Simulation summary

We ran DD-r2SCANH on ilmenite-type lithium metaniobate (space group #148) and found that its calculated widest DOS gap near the Fermi level EF is 6.498 eV and its calculated energy separation between the highest filled and lowest empty states is 6.498 eV. Experiment gives LiNbO3 (ferroelectric, R3c) an optical gap of 3.78 eV (direct, optical absorption). We ran r2SCAN on the (11-20) As1 K1 Rb2 surface (space group #194) (14.6 Å slab) and found that its VBM depth below vacuum is 2.47 eV. We ran BEEF-vdW on a neutral Ni vacancy (site 1 of 2) in La4Ni3Sb8 (space group Fmm2) (30-atom cell) and found that its electronic DOS in a window of about ±0.4 eV centered on the Fermi energy is 0.610 states/eV per atom. We ran LDA on arsenic replacing sulfur (site 1 of 4) in Cr1 Cs1 P2 S7 (space group #5) (substitution level 1/28) (remark: doubtful) and found that its total spin moment ms of the cell is 11 Bohr magnetons and its maximum atom-resolved spin moment is 3.126 Bohr magnetons. We ran HISS on the (11-20) ordered In0.5Ga0.5F3 surface (space group #148) (12.9 Å slab) and found that its VBM depth below vacuum is 12.23 eV. We ran PBEsol on the (110) surface of La3AuGa2 (space group P4/mmm) (7.9 Å film) and found that its work function is 3.27 eV. When manganese replacing iron (site 1 of 4) in Co4 Fe4 Ni1 Pt1 (space group #99) (substitution level 1/16) is calculated with r2SCAN, the electronic DOS in a window of about ±0.4 eV centered on the Fermi energy is 0.448 states/eV per atom, the spin polarisation near the Fermi level is -42.26 %, the total spin moment ms of the cell is 80.6 Bohr magnetons and the maximum atom-resolved spin moment is 3.449 Bohr magnetons. When neutral antisite sulfur on the selenium sublattice in Mo3 S5 Se1 (space group #156) (36-atom cell, μi = μi(pure element)) is calculated with TM (remark: doubtful: it includes the strain energy of another functional's geometry), the E_f is -0.44 eV. We ran PBEsol on cobalt replacing copper in Ag7 Cu1 (space group #225) (substitution level 1/4) and found that its a-axis length is 8.010 Å, its ⟨dNN⟩ (dopant site, 12-fold coordination) is 2.826 Å and its volume change per atom is -0.155 %. When a neutral carbon monovacancy (next to 1 Nb, 4 Ta and 1 Ti) in C4 Nb1 Ta2 Ti1 (space group #123) (supercell size: 32 atoms) is calculated with optB88-vdW, the electronic DOS in a window of about ±0.4 eV centered on the Fermi energy is 0.342 states/eV per atom. When the (11-20) surface of LaZnAsN (space group P63mc) (4.0 Å film) is calculated with PET-OMAD-S (machine-learned potential), the specific surface energy is 0.71 J m⁻². We ran MACE-MPA-0 (machine-learned potential) on the (0001) Co1 Ni1 surface (space group #166) (8.0 Å slab) and found that its specific surface energy is 1.94 J m⁻². When ordered ZrPtSn0.25Ge0.25Si0.5 (space group #6) is calculated with HSE06, the electron effective mass m* is 0.89 mₑ. When CeCuOS (space group P4/nmm) is calculated with PBEsol, the electronic DOS in a window of about ±0.4 eV centered on the Fermi energy is 1.618 states/eV per atom, the spin polarisation near the Fermi level is 76.46 % and the maximum atom-resolved spin moment is 0.780 Bohr magnetons. When Co5 Ir1 Ti1 V5 (space group #8) is calculated with PET-OMat-S (machine-learned potential), the ΔEf is -0.19 eV per atom. When a neutral Au vacancy (4-fold site) in SrAu2Ga2 (space group P4/nmm) (30-atom cell) is calculated with HSEsol, the electronic DOS in a window of about ±0.4 eV centered on the Fermi energy is 0.393 states/eV per atom. When the (010) Nb1 Ni1 P1 Zr1 surface (space group #11) (7.1 Å slab) is calculated with r2SCAN, the electronic DOS in a window of about ±0.2 eV centered on the Fermi energy is 0.920 states/eV per atom. When Ir substituting for Hf in rock-salt HfC (space group Fm-3m) (1 in 16) is calculated with WC, the electronic DOS in a window of about ±0.4 eV centered on the Fermi energy is 0.253 states/eV per atom. When a neutral fluorine monovacancy (site 3 of 3) in Cs1 F7 Y2 (space group #65) (supercell size: 40 atoms) is calculated with r2SCANh, the calculated widest DOS gap near the Fermi level EF is 6.251 eV, the calculated energy separation between the highest filled and lowest empty states is 1.792 eV, the total spin moment ms of the cell is 1 Bohr magnetons and the maximum atom-resolved spin moment is 0.064 Bohr magnetons. When gallium replacing boron in dinickel boride (space group #140) (substitution level 1/8) is calculated with r2SCAN, the ΔE_sub is 1.45 eV. When the (100) H1 K1 Se3 surface (space group #2) (12.6 Å slab) is calculated with PBEsol, the calculated lowest direct bandgap is 0.966 eV. When Al substituting for Si (next to 2 C) in SnSi4C2Ge3 (space group Cm) (1 in 12) is calculated with r2SCAN, the ΔE_sub is -1.05 eV. We ran PBEsol on the (001) Co7 Nb2 surface (space group #12) (11.7 Å slab) and found that its total magnetic moment per atom is 0.77 μB/atom. When AlB2P2As (space group Cmc21) is calculated with DD-r2SCANH, the calculated widest DOS gap near the Fermi level EF is 1.107 eV and the calculated energy separation between the highest filled and lowest empty states is 1.107 eV.